Calculated properties

Crystal & System & Method & Remark & Result \\
\hline
solid Fe(C5H4Cl)2 (C5H4Cl has SMILES Clc1cc[cH-]c1) & molecular crystal, space group C2/c, 2 formula units per primitive cell & r2SCAN-D4//rev-vdW-DF2 & the same calculation in rev-vdW-DF2 missed its lab check on differences between like compounds & ΔE$_{sub}$ (static, no vibrations) 89.6 kJ/mol; heat of sublimation at 298 K 84.1 kJ/mol; D4 term of the sublimation energy excluding zero-point and thermal effects 54.6 kJ/mol \\
SiO$_2$(101) surface (α-cristobalite) bearing 4.9 OH/nm² as single silanols & reaction O-Sb(OEt)2* + H2O + H2O → O-Sb(OH)(OEt)* + EtOH + H2O (co-reactant's ligand exchange; following O-H* + Sb(OEt)3 → O-Sb(OEt)2* + EtOH; the grafted Sb is bonded to one O of the surface), A = 1.63 nm² per surface cell & ωB97M-V//r2SCAN+rVV10 with a CCSD(T) cluster correction & not checked against measurements & co-adsorption energy of the two molecules in the initial state, with negative values meaning binding -1.23 eV; reaction energy from separated reactants to separated products 0.31 eV; reaction energy excluding product desorption (separated reactants to adsorbed products) -0.45 eV; combined desorption energy of both gas-phase products 0.76 eV \\
diamond (C) & Li$_{i}$, charge state q = 0, spin S = 1/2, defect density 1×10²⁰ cm⁻³ & r2SCAN + T-matrix and Boltzmann transport & this method missed its lab check; leaves out scattering by the defect's spin or reorientation & κ$_L$ (300 K, boundary MFP 20 nm) 64.5 W/(m K); κ$_L$ (300 K, boundary MFP 100 nm) 186 W/(m K); κ$_L$ (300 K, boundary MFP 1000 nm) 460 W/(m K) \\
Cd1 Te1 & F$_{i}$ & DD-RSH-CAM & a lower state may be missing; spin-orbit coupling matters here, and is left out; this method missed its lab check & trap level E$_t$ − E$_v$ (-/+) 0.39 eV; trap depth E$_c$ − E$_t$ (-/+) 1.57 eV \\